Simulation summary

Within r²SCAN on r²SCAN+rVV10 geometries, an O atom (in C4H12NO3Si; bonded to H and O; donating an H bond to O) of the adsorbed product of the step O-SiH2(NEt2)* + O3 → O-SiH2(NEtCHMe-OOOH)* (earlier: SiH2(NEt2)2 binds at O-H and loses NEt2 as HNEt2) on α-cristobalite SiO2(101) slab with single (Q3) silanols at a coverage of 4.9 nm⁻² (coverage 0.61 per nm²) (remark: the product may have lower forms; less sure, as electrons probably drifted into a level that the hole pulls down) is found to have a Bader charge of O with the core hole (hole charge included) of -0.58 e and a ΔN_Bader of the adsorbate (core-hole state minus ground state, overestimates charge transfer) of 0.08.